r²SCAN+D3(BJ) run on TeSe2 in C2/m, no. 12, (100)-plane biaxial strain: -4.5%, cell clamped out of plane finished: theoretical smallest direct gap = 1.070 eV
DFT-LDA run on Sr2Tl3GaP4 in Cm (remark: doubtful: it includes the strain energy of another functional's geometry) finished: formation energy = -0.45 eV atom⁻¹
DFT-LDA run on CdZnTe2 in P3m1 finished: formation energy = -0.09 eV atom⁻¹
r2SCAN meta-GGA run on WP in I41md (remark: without LO-TO splitting) finished: highest optical phonon frequency at Γ = 454 1/cm
rVV10 run on GaSnSe3 in P-31m, no. 162, -0.75% biaxial strain parallel to (0001) finished: volume per atom = 26.8 Å^3/atom
PET-MAD-S 1.6+D3(BJ) (machine-learned potential) run on ordered Al0.5Ga0.5Te in Cm, no. 8 finished: arithmetic mean of the Voigt and Reuss shear moduli = 12.92 GPa, polycrystalline Young's modulus (Hill) = 31.83 GPa, highest Gamma-point phonon wavenumber of the calculated cell = 387.9 1/cm, mixing energy relative to GaTe and AlTe in the C2/m structure = -10.07 meV atom⁻¹, Poisson's ratio (Hill) = 0.231
SOGGA run on Sc2HgAl in P4/mmm, no. 123 finished: volume per atom = 19.8 Å^3/atom
PET-OMAD-S (machine-learned potential) run on Be3Cd2Zn2S7 in R3m, no. 160 finished: arithmetic mean of the Voigt and Reuss shear moduli = 31.50 GPa, polycrystalline Young's modulus (Hill) = 82.81 GPa, elastic modulus C11 = 114.4 GPa, elastic modulus C12 = 48.16 GPa, elastic modulus C13 = 46.79 GPa, elastic modulus C33 = 165.4 GPa
MACE-MPA-0 (machine-learned potential) run on ZnRuAs in P4/nmm, no. 129 finished: elastic modulus C44 = 28.74 GPa, Poisson's ratio (Hill) = 0.314, polycrystalline longitudinal sound velocity = 4.491 km s⁻¹, aggregate shear-wave velocity VS = 2.337 km s⁻¹, Debye temperature derived from elastic moduli = 305.7 K
r2SCAN meta-GGA run on La2Ni3Ge in P-6m2, no. 187 finished: density of states within about 0.2 eV of the Fermi energy = 0.648 states/eV per atom, direction-averaged ωp = 2.957 eV, basal-plane Drude plasma energy ħω_p = 3.260 eV, unscreened plasma frequency along c = 2.229 eV, orientation-averaged ρλ product = 19.66 10⁻¹⁶ Ω m², basal-plane ρλ = 16.09 10⁻¹⁶ Ω m²
HSEsol run on Cu5Ga in Cmmm, no. 65, +2% biaxial strain parallel to (001) (remark: doubtful) finished: strain energy = 2.046 meV atom⁻¹
OFR2 run on Li2CdI4 in Cmmm finished: effective mass of electrons = 0.41 mₑ
HSE06 hybrid DFT run on Pb4Mg2S3Se3 in C2/m, no. 12 (remark: doubtful) finished: effective mass of electrons = 0.23 mₑ
DFT-LDA run on TiAu2 in I4/mmm finished: density of states within about 0.2 eV of the Fermi energy = 0.700 states/eV per atom, average vF = 1.630 10⁵ m/s, largest local spin magnetic moment μ_spin = 0.000 Bohr magnetons
r²SCAN+D4 run on Cs3K2LiSb2 in R-3m, no. 166 finished: effective mass of electrons = 0.21 mₑ
DFT (PBEsol) run on ordered Hg0.4Zn0.6S in R3m, no. 160 (remark: without LO-TO splitting) finished: highest optical phonon frequency at Γ = 334 1/cm